DFT results

compound  space group  system  method  result
Heusler NbCo2Al  Fm-3m  Cd substituting for Co, 25% Cd  r2SCAN meta-GGA  mean density of states in a window of roughly ±0.4 eV centred on EF 0.390 states/eV per atom; spin polarization near the Fermi level 16.69 %; total magnetic moment per cell 3.262 μ_B; largest local magnetic moment (spin contribution) 1.417 μ_B
orthorhombic Hf2Ta2C3N  Pmmm  V_Hf^{0} center (next to 6 C), 32 atoms/cell  r2SCAN meta-GGA  mean density of states in a window of roughly ±0.4 eV centred on EF 0.197 states/eV per atom
Nb8RuAl3C4  Imm2  -  DFT-LDA  mean density of states in a window of roughly ±0.4 eV centred on EF 0.425 states/eV per atom
trigonal V8Ga2C3N3  P-3m1  B_C center (site 1 of 2), B doping level: 16.7%  DFT-LDA  mean density of states in a window of roughly ±0.4 eV centred on EF 0.620 states/eV per atom
fluorite-type PtAl2  Fm-3m  Mg substituting for Al, 1 in 16  r2SCAN meta-GGA  mean density of states in a window of roughly ±0.4 eV centred on EF 0.369 states/eV per atom
orthorhombic NbPdSi (niobium palladium silicide)  Pnma  Au_Pd center, 1/8 substitution  r2SCAN meta-GGA  mean density of states in a window of roughly ±0.4 eV centred on EF 0.516 states/eV per atom
Ti3Te2  I4/mmm  neutral Ti vacancy (10-fold site), 45-atom cell  r2SCAN+D3(BJ)  mean density of states in a window of roughly ±0.4 eV centred on EF 0.735 states/eV per atom
tetragonal Y2ScGa9 intermetallic  P4/mmm  V_Y^{0} center, 48 atoms/cell  r2SCAN meta-GGA  mean density of states in a window of roughly ±0.4 eV centred on EF 0.368 states/eV per atom